DFT results

| Crystal | Symmetry | Theory | Remark | Electron band mass [m0] |
|---|---|---|---|---|
| cubic SrCaAl4O8 | F-43m, No. 216 | r²SCAN | - | 0.37 |
| tetragonal Mg3PbSe4 | I-42m, No. 121 | GGA-PBEsol | doubtful | 0.48 |
| monoclinic scandium tantalate | P2_1/c, No. 14 | LDA | - | 0.63 |
| trigonal Ce2N2Te | P-3m1, No. 164 | WC | - | 1.77 |
| monoclinic Zn4VPN6 | Cm, No. 8 | r²SCAN | - | 1.13 |
| trigonal Sc3YAl2N6 | P-3m1, No. 164 | r²SCAN | - | 0.34 |
| monoclinic ScSn3C3N | Pm, No. 6 | r²SCAN | - | 0.20 |
| HgGa2Se2 | R-3m | r²SCAN | - | 0.16 |
| SrAuSF | P4/nmm | HSE | - | 0.36 |
| AgIn3As2Se2 | P-4m2 | N12-SX | - | 0.05 |
| tetragonal CaWSe4 | I4_1/a, No. 88 | r²SCAN | - | 0.76 |
| MgP4O8 | P-1 | r²SCAN | doubtful: two programs disagree under PBEsol | 8.66 |
| rhombohedral Rb3YBr6 | R-3, No. 148 | LAK | - | 0.47 |
| orthorhombic BaSrCa2Zn2Te6 | Amm2, No. 38 | r2SCAN+D3(BJ) | - | 0.37 |
| monoclinic Re2MoS4SeTe | Cm, No. 8 | HSE06+D3(BJ) | - | 0.81 |
| SrCaMgP2 | Cmc21 | r2SCAN+D3(BJ)-ATM | - | 0.37 |
| monoclinic Ca2Zn3CdSe2Te4 | C2, No. 5 | GGA-PBEsol | - | 0.13 |
| monoclinic Rb2AcYTe2S2 | P2/m, No. 10 | r²SCAN | doubtful | 0.49 |
| rhombohedral InScAl3N5 | R3m, No. 160 | r²SCAN | - | 0.33 |
| tetragonal Zn5S4Te | I-4m2, No. 119 | PBEsol+D3 | - | 0.16 |
| orthorhombic Na2PdS2 | Immm, No. 71 | GGA-PBEsol | doubtful | 0.39 |
| orthorhombic ZnSnPAs | I2_12_12_1, No. 24 | rMS-RPBEl | - | 0.04 |
| orthorhombic Cs2P2SO5 | Imm2, No. 44 | r²SCAN | - | 0.86 |
| rhombohedral BaBi2Te4 | R-3m, No. 166 | LDA | - | 0.13 |